crystal & space group & method & remark & enthalpy of formation [eV atom⁻¹] \\
\hline
Fe$_2$RuBiO$_6$ & R3 & GGA-PBE & not the ground state & -1.15 \\
Mo4Se3 & R-3m & r2SCAN+rVV10 & doubtful: it includes the strain energy of another functional's geometry & 0.10 \\
Ti4PtSi3 & Pm & MACE-MPA-0 (machine-learned potential) & - & -0.75 \\
TiCuRbN$_2$ & P$\bar{4}$m2 & GGA-PBEsol & - & -0.65 \\